Calculated properties

reaction iPr-amd* → CH3CH(CH3)NCCH3* + CH3CH(CH3)N* on Al/Cu-terminated η2-CuAl(001) (axes b < c < a), iPr-amd: N,N'-diisopropylacetamidinate | optB88-vdW//rev-vdW-DF2 (remark: not checked against measurements) | reaction energy with each species adsorbed separately 0.06 eV
reaction W(C6H6)* → W(cyclo[CCHCHCHCHCH])* + H* on W(110) | rev-vdW-DF2 (remark: this method puts whole depositions too far uphill; an adsorbate's ring lies on the surface, and has nearly left its metal) | reaction energy with each species adsorbed separately -0.55 eV
(2×1)-reconstructed Si0.5Ge0.5(100) surface with each dimer atom terminated by one hydrogen atom, etch step (*Ge)2(*SiH)Ge• + IF5(g) → (*Ge)2(*SiH)GeF + IF4(g) (the dangling bond taking F from IF5), 1.22 nm² cell | HSE06-D3(BJ)//r2SCAN+rVV10 (remark: not checked against measurements; one random arrangement of the alloy; other bonds change too) | energy of the separated products relative to the separated reactants -0.81 eV | adsorbed product complex energy with respect to the isolated reactants -2.56 eV | desorption energy of the gas-phase product 1.75 eV
InN(0001) surface with spectator H adatoms away from the reaction site, reaction Ga(C2H5)3(g) + NH2* → NH(Ga(C2H5)2)* + C2H6(g) (exchange with a surface group; the two bonds swap partners) at a surface In atom, H on three top atoms in four, a neighbouring In bears H, 1.30 nm² cell | rev-vdW-DF2//r2SCAN+rVV10 (remark: not checked against measurements; the surface rearranged as it relaxed) | overall reaction energy, from separated reactants to separated products -0.86 eV | product-complex energy relative to the separated reactants (products adsorbed, not yet desorbed) -1.24 eV | product desorption energy 0.38 eV
reaction cyclo[CH2CHCHCHCHCH]* → C6H6* + H* on Al/Ru-terminated RuAl(110) | RPBE//rev-vdW-DF2 (remark: not checked against measurements) | reaction energy with each species adsorbed separately -0.36 eV
reaction Al(N(CH3)2)2(iPr-amd)* → Al(N(CH3)2)(iPr-amd)* + N(CH3)2* on Al/Cu-terminated θ-CuAl2(101), iPr-amd: N,N'-diisopropylacetamidinate | r2SCAN+rVV10//rev-vdW-DF2 (remark: this method puts whole depositions too far uphill) | reaction energy with each species adsorbed separately -0.90 eV
the reaction SiH2Cl2* → SiH2Cl* + Cl* on Ni/Si-terminated NiSi(111) precovered with 6.9 Cl per nm², 1.16 nm² cell | optB88-vdW//rev-vdW-DF2 (remark: not checked against measurements; the layer rearranges into a higher form than its reference, and a lower one may exist) | reaction energy with each species adsorbed separately 0.24 eV
reaction Ru(Me-amd)2(CO)2* → Ru(Me-amd)(CO)2* + Me-amd* on Ru/Si-terminated CsCl-type RuSi(110), Me-amd: N,N'-dimethylacetamidinate | r2SCAN+rVV10//rev-vdW-DF2 (remark: this method puts whole depositions too far uphill) | reaction energy with each species adsorbed separately -2.81 eV
Si3H8* → SiH3SiHSiH3* + H* on the Si-terminated CoSi2(111) surface with 3.6 CO/nm² preadsorbed, 1.12 nm² cell | rev-vdW-DF2 (remark: not checked against measurements; an adsorbed state may be short-lived) | reaction energy with each species adsorbed separately -0.66 eV
As2Se3 (amorphous), reaction As-As + HCl → As-Cl + H-As of one molecule with one As-As bond, at one 2.5 Å bond picked as typical, with the attacked As bonded to 2 Se and 1 As, and the leaving As to 2 Se and 1 As at angles of 89° and 101° to the bond | r2SCAN+rVV10 (remark: this method missed its lab check on reaction energies; a learned potential made the glass) | product-state energy with the free molecule plus empty glass as the zero of energy (negative = more stable) 0.36 eV
reaction Mo((CH3)3CN)(N(CH3)2)2* → Mo((CH3)3CN)(N(CH3)2)* + N(CH3)2* on Mo/Si-terminated tetragonal MoSi2(110) | rev-vdW-DF2 (remark: this method puts whole depositions too far uphill) | reaction energy with each species adsorbed separately 0.02 eV
elementary step cyclo[CCHCH(O)CHCH]* + O* -> cyclo[CCCHCH(O)CH]* + OH* on the Rh(100) surface | rev-vdW-DF2 (remark: not checked against measurements) | reaction energy with each species adsorbed separately 0.09 eV
surface step AlH(CH3)2(ads) → AlH(CH3)(ads) + CH3(ads) on Al/Ni-terminated NiAl(110) with a preadsorbed PF3 coverage of 3.2 nm⁻², 0.94 nm² cell | rev-vdW-DF2 (remark: this method puts whole depositions too far uphill) | reaction energy with each species adsorbed separately -0.12 eV
reaction HfHCp(NH)Cl* → HfHCpCl* + NH* on Hf/N-terminated HfN(100) | RPBE//rev-vdW-DF2 (remark: this method puts whole depositions too far uphill) | reaction energy with each species adsorbed separately 1.33 eV
(101) surface of α-cristobalite SiO2 with 4.9 Q³ silanols per nm², reaction O-AlCl2* + N2H4 → O-AlCl(NHNH2)* + HCl (co-reactant's ligand exchange; following O-H* + AlCl3 → O-AlCl2* + HCl; the grafted Al is bonded to one O and one OH of the surface), 1.63 nm² cell | HSE06-D3(BJ)//r2SCAN+rVV10 with a CCSD(T) cluster correction (remark: not checked against measurements) | energy of the separated products relative to the separated reactants 0.63 eV
GaAs(110) (clean surface), etch step (*As)2(*AsCl)GaCl → the surface without it + GaCl(g) (GaCl leaving; once the site has reacted with 1 Cl2), 1.35 nm² cell | RPBE//r2SCAN+rVV10 (remark: not checked against measurements) | reaction energy for infinitely separated products 1.35 eV | desorption energy of the gas-phase product 0.44 eV
ZrSiO4 (amorphous), reaction Si-O + NH3 → Si-NH2 + H-O of one molecule with one Si-O bond, lowest found in a search over such bonds | PBE0-D3(BJ) on r2SCAN+rVV10 geometries (remark: the same calculation in r2SCAN+rVV10 missed its lab check on reaction energies; a learned potential made the glass; the search is unsure in glasses with a metal) | product-state energy with the free molecule plus empty glass as the zero of energy (negative = more stable) -0.97 eV
otherwise clean Ge(001)-2×1, strained by −3.0% in its plane, reaction SiH2Cl* → SiHCl* + H* (decomposition of an adsorbed fragment; the group's H moves to a surface Ge atom that is two bonds from its site, and its Si atom bonds to a surface Ge atom that is two bonds from its site) at the two atoms of one dimer (Ge-SiH2Cl and Ge-Cl), 2.41 nm² cell | rev-vdW-DF2//r2SCAN+rVV10 (remark: not checked against measurements; a state with two lone dangling bonds may have a lower, spin-polarized form) | reaction energy (negative = exothermic) 0.47 eV
AlH(CH3)2* → AlH(CH3)* + CH3* step on Al-terminated Al3Ta(110) already holding 8.6 CH3O* per nm², 1.4 nm² cell | optB88-vdW//rev-vdW-DF2 (remark: this method puts whole depositions too far uphill; the surface itself rearranges; the layer rearranges into a higher form than its reference, and a lower one may exist; an adsorbed state may be short-lived; the layer rearranges into a lower form than its reference; the layer has a lower arrangement that the search missed) | reaction energy with each species adsorbed separately 0.14 eV
Si(110) with all other surface sites terminated by H, reaction Ge2H5* + H* → GeH2* + GeH4(g) (elimination from an adsorbed fragment; the group's GeH3 leaves with the other site's H, and its Ge atom bonds to that site) at two bonded surface atoms (Si-Ge2H5 and Si-H), 1.25 nm² cell | rev-vdW-DF2//r2SCAN+rVV10 (remark: not checked against measurements) | ΔE_rxn (to separated products) 1.79 eV | surface reaction energy before desorption of the gaseous product 1.62 eV | gaseous product desorption energy 0.18 eV
bare (010) surface of β-Ga2O3, etch step *GaF + HF(g) → *GaF-F + H (on 1 O), where F is shared with Ga (HF splitting its H-F bond; once the site has reacted with 1 HF), 1.37 nm² cell | rev-vdW-DF2//r2SCAN+rVV10 (remark: not checked against measurements; a surface atom is also pulled from its site; the surface is metastable, as it has a lower form) | reaction energy from separated reactants to product -1.03 eV
ZnSnO3 (amorphous), reaction Sn-O + NH3 → Sn-NH2 + H-O of one molecule with one Sn-O bond, at one 2.06 Å bond picked as typical, with the attacked Sn bonded to 6 O, and the leaving O to 2 Zn and 2 Sn at angles of 91°, 98° and 104° to the bond | PBE0-D3(BJ) on r2SCAN+rVV10 geometries (remark: the same calculation in r2SCAN+rVV10 missed its lab check on reaction energies; a learned potential made the glass; other bonds change too; the search is unsure in glasses with a metal; the attacked bond doesn't fully break; includes a lasting rearrangement of the glass) | product-state energy with the free molecule plus empty glass as the zero of energy (negative = more stable) 1.38 eV
SiHI2* → SiI2* + H* on O-precovered, Si-terminated Mo3Si(110) (5.9 O/nm²), 1.35 nm² cell | RPBE//rev-vdW-DF2 (remark: not checked against measurements; the layer rearranges into a higher form than its reference, and a lower one may exist; an adsorbed state may be short-lived) | reaction energy with each species adsorbed separately 0.39 eV
ZrF* decomposition to Zr* + F* on Si-terminated ZrSi2(021) (axis convention c < a < b) | r2SCAN+rVV10//rev-vdW-DF2 (remark: this method puts whole depositions too far uphill) | reaction energy with each species adsorbed separately 0.84 eV